First-principles data

Q: What does strained cells' stresses (r2SCAN+rVV10) give for BaPb3Te4 in R-3m (temperature: 600, bands: hse06, carriers: holes, doping: 19)?
A: The longitudinal modulus, as AMSET was given it is 73 GPa.